We ran r2SCAN with independent particles and HSE06's gap on mercurous tungstate (space group C2/c) and found that its Abbe number is 11.5, its difference in optical absorption threshold between polarizations is 0.33 eV, its electronic contribution to the relative permittivity at the independent-particle level is 5.42, its maximum theoretical power conversion efficiency (PCE) of a solar absorber layer 500 nm thick is 2.9 % and its abs. coeff. (589 nm) is 0.00 per μm.
We ran DFT-r2SCAN on FeMnY₂O₆ (space group P2₁/c) and found that its E_form is -2.91 eV per atom.
We ran DFT-r2SCAN on Ni₉CrGe₂ (space group P4/mmm) (remark: the magnetic order is undecided) and found that its largest local moment is 2.29 Bohr magnetons, its magnetization is 0.17 T, its magnitude of the spin polarisation of the Fermi-level density of states is 46 % and its energy advantage of parallel spin alignment over the best alternative arrangement is 3 meV per magnetic atom.
We ran DFT-r2SCAN on the (111) surface of sulvanite-type copper vanadium selenide (remark: may be polar) and found that its surface energy σ is 0.61 J/m2.
When Ca3(BO3)As (space group P63/mmc) (temperature: 300, mass of: Ca, mass: 137.3) is calculated with Boltzmann equation in r2SCAN, with Ca's mass set to 137.3, the Tr(κph)/3 at room temperature from the phonon Boltzmann equation at the r2SCAN level, with one atomic species assigned a different mass is 2.19 W m-1 K-1, the largest eigenvalue of κ_lat (r2SCAN, phonon BTE, T = 300 K, one element's mass altered) is 2.43 W m-1 K-1, the κ_lat along the lowest-conductivity axis (T = 300 K, BTE, r²SCAN, mass of one atomic species changed) is 2.07 W m-1 K-1, the lattice thermal conductivity anisotropy κ_max/κ_min at room temperature with one element's mass changed (BTE, r2SCAN) is 1.17, the isotopically pure average lattice thermal conductivity at room temperature (r2SCAN, BTE, one element's mass changed) is 2.25 W m-1 K-1 and the r²SCAN BTE mode-averaged phonon linewidth normalized by frequency at room temperature with mass substitution on one element is 3.61 %.
When AlNi₄Si₃ (space group Pm) is calculated with DFT-r2SCAN, the compression modulus is 172 GPa.
When triclinic Al₁₁Mn₄ is calculated with DFT-r2SCAN, the largest local moment is 2.62 Bohr magnetons, the magnetization is 0.12 T and the magnitude of the spin polarisation of the Fermi-level density of states is 10 %.
When In₄Se₃S₂ (space group C2/m) is calculated with anisotropic Eliashberg theory in r2SCAN, the superconducting transition temperature from anisotropic Eliashberg theory in r2SCAN, including any correction for spin-orbit coupling is 1.1 K.
We ran DFT (LDA) on the (201) surface of Ti6IrGa (space group Pm-3) and found that its surface energy σ is 2.38 J/m2.
We ran r2SCAN, at 300 K with vibrations on Al₂Si₂O₇ (space group C2/c) and found that its r2SCAN volume at room temperature including vibrational effects is 10.60 Å³/atom.
When Nb₃Te₄S₂ (space group C2/m) is calculated with DFT-r2SCAN, the density is 6.06 g cm⁻³, the formation energy ΔEcp relative to the most competing phases is 54 meV per atom, the cohesive energy (E_coh) is 4.55 eV per atom and the density of states at the Fermi level is 0.34 per eV per atom.
We ran the Boltzmann equation for a metal (on r2SCAN's electron-phonon coupling, with PBEsol's spin-orbit correction) on Sc₄AsTe₃ (space group Cmmm) and found that its r2SCAN electron mean free path at room temperature, including any spin-orbit correction is 5.3 nm, its intrinsic (phonon-limited) resistivity ρ at room temperature is 45.52 uOhm cm, its ρ(300 K) for 8 nm × 8 nm wire (r2SCAN, SOC-corrected where applicable) is 58.4 uOhm cm, its Drude relaxation time at room temperature (r2SCAN, with any spin-orbit correction) is 12.4 fs, its resistivity anisotropy ρ_max/ρ_min (r2SCAN, with any spin-orbit correction) is 1.67 and its r2SCAN electron-phonon resistivity at room temperature in the lowest-resistivity direction, including any SOC correction is 37.45 uOhm cm.
When germanium diselenide (space group C2/c) is calculated with r2SCAN+rVV10, the rigidity modulus is 8 GPa and the modulus of elasticity in tension is 20 GPa. When GeSe2 (amorphous) is measured, the shear modulus is 10 GPa and the Young's modulus is 27.5 GPa.
When In₃Sc₁₀Te₃ (space group P-62m) is calculated with G0W0@r2SCAN, the hot-electron lifetime at 2 eV (G0W0) is 3.8 fs, the G0W0 electron inelastic mean free path at 2 eV is 0.5 nm, the G0W0 electron inelastic mean free path at 5 eV is 0.2 nm, the quasihole lifetime at 2 eV from one-shot GW is 2.8 fs and the hole IMFP at 2 eV (G0W0) is 0.7 nm.
When TcTl₂Cl₆ (space group Fm-3m) is calculated with DFT-r2SCAN, the largest local moment is 2.04 Bohr magnetons, the magnetization is 0.00 T and the energy advantage of parallel spin alignment over the best alternative arrangement is -11 meV per magnetic atom.
When the (101) surface of Ir₂Mn (space group Immm) is calculated with DFT-r2SCAN, the surface energy σ is 2.10 J/m2.